Simulation summary

When TiRu2IrAl2 (Cmmm) is calculated with HSE06, the computed bandgap energy is 0.00 eV.